DFT results

We ran r2SCAN+rVV10 on tetragonal Cs2NpSe4 [I4/mmm, #139] and found that its unsigned on-site spin magnetic moment (Np, w/ SOC) is 1.95 μB, its unsigned on-site spin magnetic moment (Se, w/ SOC) is 0.20 μB and its total m_s (with SOC) is 0.97 μB per formula unit.
We ran r2SCAN+U on tetragonal NiMnTeO6 [P42nm, #102] and found that its unsigned on-site spin magnetic moment (Ni, w/ SOC) is 1.66 μB, its unsigned on-site spin magnetic moment (Mn, w/ SOC) is 2.75 μB and its total m_s (with SOC) is 5.00 μB per formula unit.